r2SCAN meta-GGA run on Ag8Ca3 (#12) finished: ρλ along the worst axis = 24.9 ×10⁻¹⁶ Ω m²
r2SCAN meta-GGA run on Au2Pd15La2 (#166) finished: ρλ along the worst axis = 16.9 ×10⁻¹⁶ Ω m²
r2SCAN meta-GGA run on Nb14TaGe (#123) finished: ρλ along the worst axis = 7.43 ×10⁻¹⁶ Ω m²
r2SCAN meta-GGA run on Sn2Ni2Ba (#129) finished: ρλ along the worst axis = 34.0 ×10⁻¹⁶ Ω m²
r2SCAN meta-GGA run on MgRuZn (Imma) finished: ρλ along the worst axis = 15.5 ×10⁻¹⁶ Ω m²
r2SCAN meta-GGA run on CaCuGe2 (Cmcm) finished: ρλ along the worst axis = 74.4 ×10⁻¹⁶ Ω m²
r2SCAN meta-GGA run on GaZnLa3 (#63) finished: ρλ along the worst axis = 48.5 ×10⁻¹⁶ Ω m², transport spin polarization = 13 %
r2SCAN meta-GGA run on TbNi2B2C (I4/mmm) finished: ρλ along the worst axis = 13.1 ×10⁻¹⁶ Ω m²